According to r2SCAN, without spin-orbit coupling, over all directions, BeSiN2 (beryllium silicon nitride) (Pna21) has an average electron effective mass of 0.60 m0.
When Hg2Ta2O7 (Fd-3m) is measured, the band gap is 1.8 eV. At the HSE06 hybrid DFT level, Hg2Ta2O7 pyrochlore shows a computed band gap E_g of 2.09 eV.
According to r2SCAN meta-GGA, Nb3V5O20 (P4) has a high-frequency dielectric constant ε_∞ (r2SCAN) of 5.34.
According to r2SCAN meta-GGA, RbAg7Al7MoF32 (P1) has a shear modulus μ of 21 GPa and a Young's modulus E of 56 GPa.
According to an estimate of Ce³⁺'s light (r2SCAN+U ΔSCF and a learned potential's force constants, scaled to measurement), Ba2Si3O8 (dibarium trisilicate) (P21/c) has an estimated Ce³⁺ 5d→4f emission energy of 3.79 eV.
At the r2SCAN meta-GGA level, Ta2Fe3Co4Pd9 (P4/mmm) (remark: the magnetic order is undecided) shows a magnetic moment of 0.72 μB/atom.
According to r2SCAN meta-GGA, TaIrSi (Pnma) has a shear modulus μ of 140 GPa and a Young's modulus E of 359 GPa.
At the DFT-LDA level, Pd5Hg (C2/m) shows a shear modulus μ of 51 GPa and a Young's modulus E of 141 GPa.